* Sc10Sb3Te3 (#189): DFT (r2SCAN) logarithmic volume derivative of the magnetic moment 1.15, bulk modulus −V(∂P/∂V) 76.9 GPa
* SrCoNiAs2 (I-4m2): DFT (r2SCAN) logarithmic volume derivative of the magnetic moment 0.29, bulk modulus −V(∂P/∂V) 68.6 GPa
* Sc3GaN (#63): DFT (r2SCAN) logarithmic volume derivative of the magnetic moment -0.27, bulk modulus −V(∂P/∂V) 107 GPa
* Cr2Ni3Rh4 (#12): DFT (r2SCAN) logarithmic volume derivative of the magnetic moment 2.05, bulk modulus −V(∂P/∂V) 199 GPa
* AgMnSnSe4 (#74): DFT (r2SCAN) logarithmic volume derivative of the magnetic moment 0.55, bulk modulus −V(∂P/∂V) 59.4 GPa
* Ba2Sr6RhAu (Fm-3m): DFT (r2SCAN) logarithmic volume derivative of the magnetic moment 2.96, bulk modulus −V(∂P/∂V) 19.2 GPa
* τ-boride Hf2Co21B6: DFT (r2SCAN) logarithmic volume derivative of the magnetic moment 1.34, bulk modulus −V(∂P/∂V) 222 GPa
* Ti2Co2Pd (#127): DFT (r2SCAN) logarithmic volume derivative of the magnetic moment 2.51, bulk modulus −V(∂P/∂V) 165 GPa